First-principles data

B3LYP-D4/C-PCM gives the first transition state in the aqueous cleavage of the Zn-O bond of Zn(OH)(H2O)2-OZn(OH)(H2O)2 (a cluster model of an oxide of In, Ga, Zn or Sn, such as IGZO or ITO) by HBr (3 further explicit waters, etchant at 1 mol/L, its parts already together, a path on which the metal first binds the new group; at this point: Zn-Br forms) a Zn-O distance (bond to the leaving group) of 1.998 Å, a magnitude of the imaginary frequency of 56 cm-1, a Zn-Br distance (forming bond) of 3.096 Å and an angle between the forming bond and the bond to the leaving group of 81 degrees.